First-principles data

Calculations on a dilute O solute in HfNb3C4 in Pm-3m with r2SCAN yield a ΔH$_{sol}$(O on C site) of -3.51 eV, an enthalpy of solution of O substituting for C at the solubility limit of 1.08 eV and a relaxation volume of O on the C site of 1.0 Å^3.